Computed values

At the r2SCAN level, cubic BAs (boron arsenide) (space group F4̄3m) (under equibiaxial tensile strain in the (100) plane, relaxed along the normal) shows a through-thickness strain at 24% equibiaxial strain of -16.6 %, a through-thickness strain at 26% equibiaxial strain of -19.2 % and a through-thickness strain at 28% equibiaxial strain of -23.4 %.

At the harmonic transition-state theory on rev-vdW-DF2 level, the decomposition of SiH₃Cl* to SiH₃* + Cl* over silicon-terminated TaSi₂(101̄2) with preadsorbed bromine (7.9 atoms/nm²) (simulation cell of 1.53 nm² in the surface plane) (remark: this method missed its lab check on clean surfaces' barriers; the layer has a lower arrangement that the search missed; the surface itself rearranges; the layer rearranges into a higher form than its reference, and a lower one may exist; may include a further rebuilding of the surface) shows a log10 of the unblocked reaction probability per gas-surface encounter at 300 °C (no blocking by the layer) of -18.3.

According to RPBE//rev-vdW-DF2, the reaction Si2H6* → SiH3SiH2* + H* on Si-terminated tetragonal WSi2(112) precovered with 8.0 Cl per nm² (1.24 nm² cell) (remark: not checked against measurements; the surface itself rearranges; the layer rearranges into a lower form than its reference; the layer rearranges into a higher form than its reference, and a lower one may exist; the layer has a lower arrangement that the search missed; may include a further rebuilding of the surface) has an energy of reaction with all species adsorbed separately of 1.39 eV.

At the r2SCAN level, an O atom (bonded to 2 In and 2 Zn; 3.05 Å from the defect) at interstitial H (charge +1; as a hydroxyl; nearest metals Zn at 2.3 Å, Zn at 2.4 Å, Zn at 2.6 Å, Zn at 2.6 Å and Zn at 2.6 Å) in a-In-Zn-O (cation ratio In:Zn = 1:2) (remark: such values missed their lab check; a learned potential made the glass) shows an electric quadrupole coupling constant C_Q of the O-17 nucleus of 5.53 MHz and a ηQ of 0.58.